* Co1 Pd1 Si4 (R-3m): PET-OMat-S (machine-learned potential) bulk modulus 140 GPa
* Ag1 Ni1 Sn1 (F-43m): DFT-LDA volume 17 Å³/atom
* Al1 Cu1 Ga1 Y1 (Cmc21): SCAN (remark: doubtful: it includes the strain energy of another functional's geometry) formation energy -0.6 eV/atom
* rubidium tribromoplumbate (R-3c): HSE (remark: doubtful: the result may have an error that comes from the set-up or the analysis) mean electron effective mass 0.33 m_e
* Al2 Mo1 Ti3 (P-3m1), +1.5% uniaxial strain along [0001]: MS-B86bl volume 16 Å³/atom
* Mo1 Nb7 (I4/mmm): HSEsol (remark: doubtful: the k-mesh, or the interpolation on it, may be too coarse) elastic constant C11 207.1 GPa, elastic constant C12 238.7 GPa, elastic constant C44 -9.77 GPa
* In6MoO12 (R-3): PET-OMat-S (machine-learned potential) elastic constant C44 68.70 GPa, Poisson's ratio (Hill average) 0.321, longitudinal speed of sound in a polycrystal 5.811 km/s, transverse speed of sound in a polycrystal 2.982 km/s, elastic Debye temperature 425.4 K
* ordered Mg0.375Cd0.25Zn0.375O (Cm): r²SCAN mean electron effective mass 0.27 m_e
* ordered Cs0.5Rb0.5LaO2 (P-6m2), -2% uniaxial strain along [1-100]: HSE calculated smallest direct gap 4.423 eV, median energy of the optical transitions 10.56 eV, energy relative to the unstrained cell 3.720 meV/atom, uniaxial stress, positive in tension -2.721 GPa
* WSn2PtS8 (P2/m): rev-vdW-DF2 volume 21 Å³/atom
* Ba3V2O8 (R-3m): GGA-PBEsol hole mass (harmonic mean over directions) 2.186 m_e
* B2 Co1 Fe1 (Amm2), +3% biaxial strain in the (100) plane, other dimensions held: optB86b-vdW net magnetic moment 0.2 μB/atom